Computed values

r²SCAN + SOC run on C11H9CuIN3O in P-1, n-type carriers (remark: The undoped crystal's own electrons and holes change the coefficient by 10 μV/K or more up to 10¹⁸ per cm³ at 900 K, and the second set's often at heavier doping and lower temperature too. Those values hang on the gap, and on giving electrons and holes the same relaxation time. r2SCAN usually makes a gap too narrow. HSE06 gives these bands a gap of 2.62 eV) finished: Seebeck coefficient at 900 K (doping 1e+18 per cm³) = -712 μV/K, Seebeck coefficient at 900 K (doping 1e+19 per cm³) = -528 μV/K, Seebeck coefficient at 900 K (doping 1e+20 per cm³) = -330 μV/K, Seebeck coefficient at 900 K (doping 1e+21 per cm³) = -126 μV/K